DFT results

We ran revTPSS on a neutral $\mathrm{V_{Y}}$ center (site 1 of 2) in monoclinic Sc$_2$Y$_3$AlN$_6$ (space group No. 10) (supercell of 24 atoms) (remark: doubtful: the moment doesn't fit the electron count, so bands are partly filled on this k-mesh) and found that its total spin magnetic moment of the cell is 2.509 μ_B and its max. atomic spin moment m$_s$ is 0.239 μ_B.
We ran PBEsol on a $\mathrm{Cu_{Mg}}$ center (site 2 of 2) in orthorhombic MgTiGeO$_5$ (space group No. 38) (site fraction 1/6) and found that its total spin magnetic moment of the cell is 1 μ_B and its max. atomic spin moment m$_s$ is 0.572 μ_B.
When a $\mathrm{Pd_{Ag}}$ center in cubic SmAgCu$_4$ (space group No. 216) (site fraction 1/4) is calculated with PBEsol (remark: not the ground state), the total spin magnetic moment of the cell is 23.62 μ_B and the max. atomic spin moment m$_s$ is 5.456 μ_B.
We ran PBEsol on a neutral $\mathrm{V_{Al}}$ center (site 1 of 2) in trigonal Al$_2$BAs$_3$ (space group No. 156) (supercell of 24 atoms) (remark: doubtful) and found that its total spin magnetic moment of the cell is 0.172 μ_B and its max. atomic spin moment m$_s$ is 0.018 μ_B.
We ran PBEsol on a $\mathrm{Zn_{Al}}$ center in orthorhombic AlNbO$_4$ (space group No. 60) (site fraction 1/8) and found that its total spin magnetic moment of the cell is 0.998 μ_B and its max. atomic spin moment m$_s$ is 0.073 μ_B.
When Hf9Si9C16P2 (space group R3m) (far pair) is calculated with PBEsol (remark: doubtful), the total spin magnetic moment of the cell is 0.409 μ_B, the max. atomic spin moment m$_s$ is 0.015 μ_B and the pair interaction energy E$_{int}$ (negative values indicate attraction) is -0.052 eV.
We ran r2SCAN on a neutral $\mathrm{Cd_{Pt}}$ center in rhombohedral CdPtF$_6$ (space group No. 148) (supercell of 32 atoms) (remark: doubtful) and found that its total spin magnetic moment of the cell is 1.998 μ_B and its max. atomic spin moment m$_s$ is 0.148 μ_B.
When a $\mathrm{Bi_{Ge}}$ center (site 3 of 3) in monoclinic Ge$_3$Si$_3$N$_8$ (space group No. 6) (site fraction 1/6) is calculated with PBE, the total spin magnetic moment of the cell is 0.994 μ_B and the max. atomic spin moment m$_s$ is 0.136 μ_B.
When a $\mathrm{Mo_{Nb}}$ center in cubic Tl$_3$NbSe$_4$ (space group No. 217) (site fraction 1/4) is calculated with PBE, the total spin magnetic moment of the cell is 0.997 μ_B and the max. atomic spin moment m$_s$ is 0.680 μ_B.
We ran PBEsol on I substituting for Se (site 3 of 5) in W4Se5Te3 (space group P3m1) (20% I) (remark: doubtful) and found that its total spin magnetic moment of the cell is 0.095 μ_B and its max. atomic spin moment m$_s$ is 0.078 μ_B.
When a $\mathrm{Bi_{Te}}$ center in trigonal Ga$_4$TeSe$_3$ (space group No. 156) (site fraction 1/4) is calculated with r2SCAN+D3(BJ) (remark: doubtful: the moment doesn't fit the electron count, so bands are partly filled on this k-mesh), the total spin magnetic moment of the cell is 0.556 μ_B and the max. atomic spin moment m$_s$ is 0.213 μ_B.
When a neutral Cu interstitial in hexagonal Na3Sb (space group P63/mmc) (24-atom cell) is calculated with SCAN (remark: doubtful: the moment doesn't fit the electron count, so bands are partly filled on this k-mesh), the total spin magnetic moment of the cell is 0.811 μ_B and the max. atomic spin moment m$_s$ is 0.013 μ_B.
When a $\mathrm{Pb_{In}}$ center (site 2 of 2) in γ-InSe (space group No. 160) (site fraction 1/14) is calculated with PBE+D3(BJ) (remark: doubtful), the total spin magnetic moment of the cell is 0.479 μ_B and the max. atomic spin moment m$_s$ is 0.068 μ_B.
We ran PBE on a $\mathrm{Ge_{As}}$ center in rhombohedral K$_4$HgPAs (space group No. 160) (site fraction 1/4) and found that its total spin magnetic moment of the cell is 1 μ_B and its max. atomic spin moment m$_s$ is 0.235 μ_B.
We ran HSE06 on P substituting for S in Sn2SSe3 (space group P3m1) (1 in 4) and found that its total spin magnetic moment of the cell is 1 μ_B and its max. atomic spin moment m$_s$ is 0.215 μ_B.
We ran PBE0 on a $\mathrm{Sn_{In}}$ center in trigonal InGa$_3$Te$_2$Se$_2$ (space group No. 156) (x_Sn = 25%) (remark: doubtful) and found that its total spin magnetic moment of the cell is 0.000 μ_B and its max. atomic spin moment m$_s$ is 0.000 μ_B.